| Compound | Space group | System | Functional | Remark | Isotropic ⁹⁵Mo hyperfine coupling a [MHz] | Axial ⁹⁵Mo hyperfine coupling b (A∥ = a + 2b) [MHz] |
|---|---|---|---|---|---|---|
| monoclinic hafnia | P21/c | Mo replacing Hf, charge -1, spin 3/2, about C1 symmetry, nucleus: Mo with 6 O at 2.02 to 2.24 Å, part of the defect and with the most spin | DD-PBE0 on HSE06 geometries | transition-metal guests' couplings missed their lab check; the orbital term is left out, and may be large | 94.5 | -2.15 |
| silicon | - | Mo interstitial defect, charge +1, spin 1/2, about C3v symmetry, nucleus: Mo with 10 Si at 2.43 to 2.80 Å, part of the defect and with the most spin | DD-PBE0 on HSE06 geometries | transition-metal guests' couplings missed their lab check; sensitive to the k-mesh; rough, as it's sensitive to the k-mesh; the orbital term is left out, and may be large | 21.7 | -7.78 |